Task: estimate the r2SCAN meta-GGA result for an O atom (bonded to 1 In and 3 Zn; 2.98 Å from the defect) at an O vacancy (charge +2; the missing O was bonded to 4 In; nearest metals In at 2.2 Å, In at 2.3 Å, In at 2.4 Å, In at 2.8 Å and Zn at 3.2 Å) in amorphous In-Zn mixed oxide with a molar In-to-Zn ratio of 1:1 (remark: not checked against measurements; a learned potential made the glass; without the cell's charged background, about 0.2 eV higher per unit of positive charge; with the core hole its sign may differ).
Answer: initial-state oxygen 1s core-electron binding energy minus its mean value in the film without defects 0.06 eV and O 1s binding energy shift in the initial-state approximation, relative to the same atom without the defect 0.31 eV